Calculated properties

Cd3TeSe2 (space group No. 44) by HSE06 -> calculated band gap 1.30 eV
SrCu2O2 (100) (space group No. 141), against: GaAs by HSE06, as a correction to r2SCAN+rVV10 -> ionisation energy by HSE06 4.43 eV, electron affinity by HSE06 1.29 eV
In16RuMo7O48 (space group No. 65) by r2SCANh -> calculated band gap 1.20 eV
Li2PrAlO4 (001) (space group No. 121), alternate slab termination by LDA (remark: may be polar) -> surface energy 2.28 J/m2